formula & symmetry & theory & static dielectric constant \\
\hline
SrYAgSe3 & Cmcm & GGA-PBEsol & 18 \\
NaTl2GaF6 (sodium thallium gallium fluoride) & P-3m1 & GGA-PBEsol & 16 \\